Simulation summary

Within LAK on r2SCAN geometries, a Zn atom (bonded to 4 O; 3.13 Å from the defect) at interstitial H (charge -1; as H on metal; nearest metals Zn at 1.5 Å, Zn at 1.8 Å, Zn at 2.1 Å, Zn at 2.7 Å and Zn at 3.1 Å) in amorphous In-Zn-O with In:Zn = 1:3 (remark: such values missed their lab check; a learned potential made the glass; usually not the lowest form at this charge) is found to have a ⁶⁷Zn quadrupolar coupling constant C_Q of -15.3 MHz.
Within HSE06 on r2SCAN geometries, a Zn atom (bonded to 3 O and 1 H; to 4 O without the defect; 1.77 Å from the defect) at interstitial H (charge -1; as H on metal; nearest metals Ga at 1.7 Å, Zn at 1.8 Å, Ga at 2.7 Å, Ga at 3.1 Å and In at 3.2 Å) in a-InGaZnO (In:Ga:Zn = 2:3:1) (remark: such values missed their lab check; a learned potential made the glass; usually not the lowest form at this charge) is found to have a ⁶⁷Zn quadrupolar coupling constant C_Q of 16.4 MHz.
Within HSE06 on r2SCAN geometries, a Zn atom (bonded to 4 O; 3.21 Å from the defect) at an O vacancy holding one H (charge -1; as H on metal; the missing O was bonded to 1 In, 1 Ga and 1 Zn; nearest metals In at 1.7 Å, Ga at 1.8 Å, Ga at 2.7 Å, Ga at 3.1 Å and In at 3.7 Å) in a-InGaZnO (In:Ga:Zn = 3:2:1) (remark: such values missed their lab check; a learned potential made the glass; metals trap two of the electrons, and in HSE06 such forms are almost never as stable as charge +1; includes a lasting rearrangement of the glass) is found to have a ⁶⁷Zn quadrupolar coupling constant C_Q of 17.5 MHz.
Within DFT (r2SCAN), a Zn atom (bonded to 4 O at 1.94 to 1.99 Å) in amorphous Ga-Zn oxide (Ga:Zn = 1:1) (defect-free, quenched sample 7) (remark: such values missed their lab check; a learned potential made the glass; the sign means little, as η is near 1) is found to have a ⁶⁷Zn quadrupolar coupling constant C_Q of -6.3 MHz and an electric field gradient asymmetry parameter of 0.98.
Within HSE06 on r2SCAN geometries, a Zn atom (bonded to 5 O; 3.49 Å from the defect) at an O vacancy (charge +2; the missing O was bonded to 2 In and 2 Zn; nearest metals In at 2.2 Å, Zn at 2.2 Å, In at 2.4 Å, Zn at 2.5 Å and Zn at 3.2 Å) in amorphous In-Zn-O with In:Zn = 1:5 (remark: such values missed their lab check; a learned potential made the glass; the structure isn't a minimum in HSE06) is found to have a ⁶⁷Zn quadrupolar coupling constant C_Q of 30.1 MHz.
Within LAK on r2SCAN geometries, a Zn atom (neighbours O at 1.92, 1.92 and 1.93 Å; H at 1.67 Å; nearest metal Zn at 2.62 Å; 1.67 Å from the defect) at an O vacancy holding two H (charge +2; as one H on metal and a hydroxyl; the missing O was bonded to 1 In, 1 Ga and 2 Zn; nearest metals Zn at 1.9 Å, Zn at 2.0 Å, Ga at 2.2 Å, In at 2.4 Å and Ga at 3.5 Å) in a-InGaZnO (In:Ga:Zn = 1:4:1) (remark: such values missed their lab check; a learned potential made the glass; the structure isn't a minimum in HSE06) is found to have a ⁶⁷Zn quadrupolar coupling constant C_Q of 10.2 MHz and an electric field gradient asymmetry parameter of 0.70.
Within DFT (r2SCAN), a Zn atom (bonded to 4 O; to 5 O without the defect; 3.61 Å from the defect) at an O vacancy holding one H (charge +1; as H on metal; the missing O was bonded to 3 In and 2 Zn; nearest metals Zn at 1.9 Å, In at 2.1 Å, In at 2.5 Å, In at 2.7 Å and Zn at 2.7 Å) in amorphous In-Zn-O with In:Zn = 1:2 (remark: such values missed their lab check; a learned potential made the glass) is found to have a ⁶⁷Zn quadrupolar coupling constant C_Q of -21.7 MHz and an electric field gradient asymmetry parameter of 0.58.
A Zn atom (bonded to 4 O; 3.18 Å from the defect) at interstitial H (charge -1; as a hydroxyl; nearest metals Zn at 2.5 Å, Ga at 2.5 Å, Zn at 2.5 Å, Ga at 2.7 Å and Zn at 3.0 Å) in a-InGaZnO (In:Ga:Zn = 1:3:6) was studied in HSE06 on r2SCAN geometries (remark: such values missed their lab check; a learned potential made the glass; metals trap two of the electrons, and in HSE06 such forms are almost never as stable as charge +1; includes a lasting rearrangement of the glass), where its ⁶⁷Zn quadrupolar coupling constant C_Q equals 34.7 MHz.
Within HSE06 on r2SCAN geometries, a Zn atom (bonded to 4 O; 2.94 Å from the defect) at an O vacancy holding two H (charge +2; as one H on metal and a hydroxyl; the missing O was bonded to 1 Ga and 3 Zn; nearest metals Zn at 1.7 Å, Zn at 2.0 Å, Zn at 2.9 Å, Ga at 3.0 Å and Zn at 3.1 Å) in amorphous Ga-Zn-O with Ga:Zn = 1:2 (remark: such values missed their lab check; a learned potential made the glass; includes a lasting rearrangement of the glass) is found to have a ⁶⁷Zn quadrupolar coupling constant C_Q of 20.3 MHz.
Within LAK on r2SCAN geometries, a Zn atom (bonded to 4 O; to 5 O without the defect; 2.04 Å from the defect) at an O vacancy (charge 0; the missing O was bonded to 1 In and 3 Zn; nearest metals In at 1.4 Å, Zn at 1.9 Å, Zn at 2.0 Å, Zn at 2.2 Å and Zn at 3.2 Å) in a-InGaZnO (In:Ga:Zn = 2:1:3) (remark: such values missed their lab check; a learned potential made the glass) is found to have a ⁶⁷Zn quadrupolar coupling constant C_Q of 22.4 MHz.
A Zn atom (bonded to 4 O at 1.93 to 2.15 Å) in amorphous Ga-Zn oxide (Ga:Zn = 1:5) (defect-free, quenched sample 5) was studied in HSE06 on r2SCAN geometries (remark: such values missed their lab check; a learned potential made the glass), where its ⁶⁷Zn quadrupolar coupling constant C_Q equals 25.2 MHz.
Within LAK on r2SCAN geometries, a Zn atom (bonded to 4 O; 3.93 Å from the defect) at an O vacancy holding one H (charge +1; as H on metal; the missing O was bonded to 3 Ga; nearest metals Ga at 1.6 Å, Ga at 2.7 Å, Ga at 3.2 Å, Ga at 3.4 Å and Zn at 3.4 Å) in amorphous Ga-Zn-O with Ga:Zn = 2:1 (remark: such values missed their lab check; a learned potential made the glass) is found to have a ⁶⁷Zn quadrupolar coupling constant C_Q of 19.2 MHz.
Within DFT (r2SCAN), a Zn atom (bonded to 4 O; 3.79 Å from the defect) at an O vacancy holding two H (charge +2; as one H on metal and a hydroxyl; the missing O was bonded to 1 In, 1 Ga and 2 Zn; nearest metals Ga at 1.9 Å, Zn at 2.0 Å, In at 2.6 Å, Ga at 3.3 Å and Zn at 3.5 Å) in a-InGaZnO (In:Ga:Zn = 1:1:4) (remark: such values missed their lab check; a learned potential made the glass; the structure isn't a minimum in HSE06) is found to have a ⁶⁷Zn quadrupolar coupling constant C_Q of 14.8 MHz and an electric field gradient asymmetry parameter of 0.84.
A Zn atom (bonded to 4 O; 3.98 Å from the defect) at interstitial H (charge -1; as a hydroxyl; nearest metals Zn at 2.2 Å, In at 2.4 Å, In at 2.5 Å, In at 2.7 Å and In at 3.1 Å) in amorphous In-Zn oxide (In:Zn = 5:1) was studied in DFT (r2SCAN) (remark: such values missed their lab check; a learned potential made the glass; the structure isn't a minimum in HSE06; it may ionize in a larger cell; metals trap two of the electrons, and in HSE06 such forms are almost never as stable as charge +1; includes a lasting rearrangement of the glass), where its ⁶⁷Zn quadrupolar coupling constant C_Q equals 18.2 MHz and its electric field gradient asymmetry parameter equals 0.36.
Within DFT (r2SCAN), a Zn atom (bonded to 4 O at 1.92 to 2.16 Å) in melt-quenched amorphous InGaZnO4 (quench rate 3 K/ps) (defect-free, quenched sample 6) (remark: such values missed their lab check; a learned potential made the glass) is found to have a ⁶⁷Zn quadrupolar coupling constant C_Q of -26.9 MHz and an electric field gradient asymmetry parameter of 0.47.
A Zn atom (bonded to 3 O; to 4 O without the defect; 2.73 Å from the defect) at an O vacancy holding one H (charge +1; as H on metal; the missing O was bonded to 3 In and 1 Zn; nearest metals In at 2.3 Å, In at 2.4 Å, In at 2.4 Å, Zn at 2.7 Å and In at 2.9 Å) in amorphous In-Zn-O with In:Zn = 2:1 was studied in LAK on r2SCAN geometries (remark: such values missed their lab check; a learned potential made the glass; the structure isn't a minimum in HSE06; includes a lasting rearrangement of the glass), where its ⁶⁷Zn quadrupolar coupling constant C_Q equals 54.6 MHz.
A Zn atom (bonded to 5 O; to 4 O without the defect; 4.00 Å from the defect) at an O vacancy with one H 3.1 Å away (charge -1; as H on metal; the missing O was bonded to 1 In, 1 Ga and 2 Zn; the metals nearest to the vacant site are In at 1.7 Å, In at 2.1 Å, Zn at 2.2 Å, Ga at 2.7 Å and Zn at 3.2 Å) in a-InGaZnO (In:Ga:Zn = 1:1:2) was studied in HSE06 on r2SCAN geometries (remark: such values missed their lab check; a learned potential made the glass; metals trap two of the electrons, and in HSE06 such forms are almost never as stable as charge +1; includes a lasting rearrangement of the glass), where its ⁶⁷Zn quadrupolar coupling constant C_Q equals 34.0 MHz.
Within LAK on r2SCAN geometries, a Zn atom (bonded to 4 O; 3.67 Å from the defect) at interstitial H (charge -1; as H on metal; nearest metals Zn at 1.7 Å, Ga at 2.0 Å, Zn at 2.0 Å, Ga at 3.1 Å and Zn at 3.2 Å) in amorphous In-Ga-Zn oxide (In:Ga:Zn = 2:1:2) (remark: such values missed their lab check; a learned potential made the glass; usually not the lowest form at this charge; the sign means little, as η is near 1) is found to have a ⁶⁷Zn quadrupolar coupling constant C_Q of -17.3 MHz.
Within DFT (r2SCAN), a Zn atom (bonded to 4 O at 1.92 to 2.03 Å) in a-InGaZnO (In:Ga:Zn = 1:3:2) (defect-free, quenched sample 6) (remark: such values missed their lab check; a learned potential made the glass) is found to have a ⁶⁷Zn quadrupolar coupling constant C_Q of 14.2 MHz and an electric field gradient asymmetry parameter of 0.55.
A Zn atom (bonded to 4 O at 1.98 to 2.03 Å) in amorphous In-Zn-O with In:Zn = 1:1 (defect-free, quenched sample 5) was studied in HSE06 on r2SCAN geometries (remark: such values missed their lab check; a learned potential made the glass), where its ⁶⁷Zn quadrupolar coupling constant C_Q equals 19.2 MHz.